First-principles data

With r2SCAN+U, we obtain for CuRuF$_{6}$ in #2 a number of 3d electrons per copper atom in filled states of 9.1, a Cu 3d-band center vs. VBM (occupied states) of -4.24 eV, a number of 4d electrons per ruthenium atom in filled states of 5.5, a Ru 4d-band center vs. VBM (occupied states) of -3.94 eV, a number of 2p electrons per fluorine atom in filled states of 5.6 and a F 2p-band center vs. VBM (occupied states) of -4.89 eV.
Calculations on NaFe3O5 in Pnnm with r2SCAN+U yield a valence-band separation E$_{v1}$ − E$_{v2}$ within the VBM spin channel of 0.24 eV.
With r2SCAN shifted to the HSE06 gap, we obtain for CmPN$_{2}$ in #15 a n$_{∞}$ of 2.52, a high-frequency relative permittivity of 6.34, a RI at 589 nm of 2.72, a static electronic birefringence of 0.414, a birefringence (λ = 589 nm) of 0.539 and a photon energy hν at the 1 per micron onset of direct absorption of 2.64 eV.
With r2SCAN meta-GGA, we obtain for FeCoNiAl in #216 an average Bader volume per Fe atom of 11.1 Å³, an average Bader volume per Co atom of 14.8 Å³, an average Bader volume per Ni atom of 15.0 Å³ and an average Bader volume per Al atom of 5.9 Å³.
With r2SCAN meta-GGA, we obtain for ScAgIn$_{2}$ in #123 a V$_{zz}$ at the Sc nucleus of -0.12 ×10²¹ V/m², a scandium electric field gradient (EFG) asymmetry parameter of 0.00, an abs(C$_{Q}$) for Sc of 0.632 MHz, a frequency of the uppermost Sc NQR line of 0.135 MHz, a V$_{zz}$ at the Ag nucleus of 1.75 ×10²¹ V/m² and a silver electric field gradient (EFG) asymmetry parameter of 0.00.
With r2SCAN meta-GGA, we obtain for SrIrPdAl$_{5}$ in #44 a Fermi-level density of states g(E$_{F}$) in the presence of SOC of 0.40 per eV per atom.
Calculations on Mg4AgSn in C2/c with r2SCAN meta-GGA yield a width of the hyperbolic region of 0.00 eV and an average interband ε₂ between 800 and 2500 nm of 62.
Calculations on TaVGeC in #187 with r2SCAN meta-GGA yield an abs(C$_{Q}$) for V of 0.579 MHz, a frequency of the uppermost V NQR line of 0.124 MHz, a V$_{zz}$ at the C nucleus of 0.14 ×10²¹ V/m² and a carbon electric field gradient (EFG) asymmetry parameter of 0.00.
Calculations on InPS4 in C2/m with r2SCAN+rVV10 yield a conduction-band effective mass along b of 0.47 m_e, a m$_{e}$* (5° from [10$\bar{1}$]) of 0.68 m_e and an electron effective mass at 23° from the normal to the ab plane of 0.91 m_e.
Calculations on ScMgZn4 in F-43m with r2SCAN meta-GGA yield an elastic stiffness C11 of 124 GPa, an elastic stiffness C12 of 62.7 GPa and an elastic stiffness C44 of 63.8 GPa.
Calculations on Y$_{2}$TaNbSi$_{2}$ in #115 with r2SCAN meta-GGA yield an absolute local spin moment on Y including SOC of 0.21 Bohr magnetons and a net spin moment with SOC of 1.26 μB per formula unit.
With r2SCAN meta-GGA, we obtain for TaNb12Pt3 in Pmmm a calculated band-gap energy of 0.00 eV.
Calculations on Pd$_{3}$Au$_{2}$Bi$_{2}$ in #12 with r2SCAN meta-GGA yield a number of 6p electrons per bismuth atom in filled states of 3.1 and a barycentre of the filled part of the Bi 6p band referenced to the Fermi energy of -3.91 eV.
Calculations on Fe$_{2}$Co$_{3}$ in #166 with r2SCAN meta-GGA yield a shear modulus G of 117 GPa, a Young's modulus E of 294 GPa, a Poisson's ratio σ of 0.25, a crystal density of 8.47 g/cm^3, a bulk modulus (K) of 199 GPa and a universal anisotropy factor A$_{U}$ of 0.54.
Calculations on CaIrO3 in R-3 with r2SCAN meta-GGA yield an intraband plasma frequency of 0.49 eV, a root-mean-square Fermi velocity of 1.50 ×10⁵ m/s, a resistivity–mean free path product (ρλ) of 315 ×10⁻¹⁶ Ω m², a lowest plasma frequency ω$_{p}$ of 0.10 eV, an ω$_{p}$,max of 0.60 eV and a ρλ along the most favorable axis of 213 ×10⁻¹⁶ Ω m².
With r2SCAN+rVV10, we obtain for C24H20I8N2 in P-1 an average partial charge on carbon by Bader partitioning of 0.08 e, an average partial charge on hydrogen by Bader partitioning of 0.09 e, an average partial charge on nitrogen by Bader partitioning of -1.33 e and an average partial charge on iodine by Bader partitioning of -0.14 e.
Calculations on rhombohedral erbium oxide fluoride with r2SCAN meta-GGA yield an electron mass m* in the basal (ab) plane of 0.92 m_e.
With r2SCAN+U, we obtain for CoGaCr$_{2}$O$_{6}$ in #146 a magnetisation μ$_{0M}$ of 0.74 T.
With r2SCAN meta-GGA, we obtain for Hf6RuRh5 in Cmmm an interband ε$_{2}$ at 3 eV of 10 and an interband ε$_{2}$ at 5 eV of 13.
Calculations on SrMg$_{2}$Ag$_{2}$ in #139 with r2SCAN meta-GGA yield a formation energy of -0.17 eV per atom.
Calculations on magnesium carbodiimide in #194 with r2SCAN meta-GGA yield a compression modulus of 106 GPa.
With r2SCAN meta-GGA, we obtain for NdPdAs in #194 an absorption cross section per particle volume (C$_{abs}$/V) for a small sphere immersed in water, 400 to 700 nm of 14 μm²/μm³ and an absorption cross section per particle volume (C$_{abs}$/V) for a small sphere immersed in water, 700 to 1350 nm of 2.6 μm²/μm³.
Calculations on W$_{3}$Mo$_{4}$Cr in #123 with r2SCAN meta-GGA yield a bare conduction-electron plasma energy E$_{p}$ of 6.36 eV, a minimum unscreened ħω_p over polarizations of 5.95 eV, a first (lowest) plasmon energy of 15.63 eV, a solar-weighted absorptance of an optically thick sample of 36 %, a VLT (10 nm film) of 15 % and a width of the hyperbolic region of 0.00 eV.
With r2SCAN meta-GGA, we obtain for La$_{2}$Ru$_{3}$ in #64 an average partial charge on lanthanum by Bader partitioning of 1.34 e and an average partial charge on ruthenium by Bader partitioning of -0.89 e.